Q: What does scalar-relativistic r²SCAN give for an isolated pair of neutral Cl and Ar atoms (lowest electronic state found, the interaction energy over the bare nuclei's repulsion) (remark: not checked against measurements)?
A: The screening function (1 Å apart) is 0.0196, the screening function (1.1 Å apart) is 0.0139, the screening function (1.2 Å apart) is 0.0100, the screening function (1.3 Å apart) is 0.00741, the screening function (1.4 Å apart) is 0.00572 and the screening function (1.5 Å apart) is 0.00436.